Formula & Space group & Theory & n (E ⊥ c) & n (E ∥ c) \\
\hline
barium zinc orthosilicate (BaZnSiO$_{4}$) & #173 & DFT-r2SCAN & 1.741 & 1.725 \\